Calculated properties

1. GeO2 (Pna21), (010) surface, 10.8 Å film: r²SCAN γ_surf 1.6 J/m^2
2. CaMg5Pt6 (#65), (010)-oriented surface, 6.4 Å thin film: PBEsol (remark: doubtful) electronic density of states near the Fermi level (within about 0.2 eV) 0.449 states/eV per atom
3. Ba4BiI5 (#71), neutral I vacancy (VI) (6-fold site), 30 atoms per supercell: HSE06 average outward displacement of the defect's nearest neighbors -0.100 Å, maximum atomic displacement in the host lattice 0.397 Å
4. Mg2Rh3Ge2 (#166): PBEsol elastic stiffness c33 152.6 GPa, elastic stiffness c44 57.45 GPa, Poisson's ratio from the Hill-averaged bulk and shear moduli 0.307, polycrystalline P-wave velocity 5.139 km s⁻¹, polycrystalline shear wave velocity 2.713 km s⁻¹, θD^el 361.7 K
5. Mo2C, (11-20) film, about 10 Å thick, with Ti for the outermost Mo: HSE06 (remark: doubtful) workfunction 3.0 eV
6. Mg3RhAg2 (#123), (101)-oriented surface, 9.1 Å thin film: HSE06 (remark: doubtful: it includes the strain energy of another functional's geometry) γ_surf 1.3 J/m^2
7. Ir4CoAl5 (#123), (110)-oriented surface, 6.3 Å thin film: HSE12s calculated bandgap energy 0.0 eV
8. Pb4Sb2O (#107): PBEsol electronic density of states near the Fermi level (within about 0.4 eV) 0.240 states/eV per atom
9. Ge7Si3C6 (#8): TPSS electronic density of states near the Fermi level (within about 0.4 eV) 0.079 states/eV per atom
10. MnAl (Pm-3m): r²SCAN mean atomic volume 14 Å³ per atom
11. Pt2Ag3 (R-3m), (10-11) surface, 4.8 Å film: HSE06 (remark: doubtful: it includes the strain energy of another functional's geometry) γ_surf 1.4 J/m^2
12. Rb2ZrCl4Br2 (I4/m): PBEsol static εr 7
13. NaBeP (#129), (100)-oriented surface, 11.2 Å thin film: N12-SX (remark: doubtful: it includes the strain energy of another functional's geometry) γ_surf 0.7 J/m^2
14. BaScAuS3 (#63): PBEsol bulk modulus B 63 GPa
15. RuPdSb (F-43m): r²SCAN electronic density of states near the Fermi level (within about 0.4 eV) 0.573 states/eV per atom, polycrystalline shear modulus in the Voigt-Reuss-Hill approximation 48.89 GPa, E_VRH 133.1 GPa, elastic stiffness c11 226.4 GPa, elastic stiffness c12 126.1 GPa, elastic stiffness c44 48.05 GPa
16. WIr, (110) film, roughly 8 Å in thickness, corresponding to a {100} face of the cubic parent: r²SCAN electronic density of states near the Fermi level (within about 0.2 eV) 0.852 states/eV per atom
17. YFe4As2 (#136): r²SCAN lattice parameter a 7.559 Å, c lattice constant 3.725 Å
18. BaTiV2O8 (C2/m): PBEsol polycrystalline shear wave velocity 2.763 km s⁻¹, θD^el 369.5 K
19. FeCo3PtNi3 (R-3m), Zn substituting for Fe, 1 in 4: r²SCAN electronic density of states near the Fermi level (within about 0.4 eV) 0.884 states/eV per atom, spin polarization near EF -70.05 %, net spin magnetic moment per cell 40.97 Bohr magnetons, maximum spin magnetic moment on a single atom 3.125 Bohr magnetons
20. MgGa2 (P63/mmc): r2SCAN+SOC electronic density of states near the Fermi level (within about 0.2 eV) 0.228 states/eV per atom
21. Sr2CuS3 (#71): vdW-DF-C09 mean atomic volume 23 Å³ per atom
22. LaRh4Sn6 (#121): r²SCAN heat of formation -0.6 eV/atom
23. Y3PdAg2 (P4/mmm), Pt substituting for Pd, 1 in 4: vdW-DF-C09 electronic density of states near the Fermi level (within about 0.4 eV) 0.774 states/eV per atom
24. Ca2SnO4 (#55), Zr substitutional on Sn (ZrSn), substituted fraction x = 1/4: r²SCAN calculated largest energy gap near the Fermi level 3.537 eV, calculated highest occupied to lowest unoccupied eigenvalue gap 3.537 eV [experimental value: undoped Ca2SnO4 (Pbam): band gap 5.05 eV]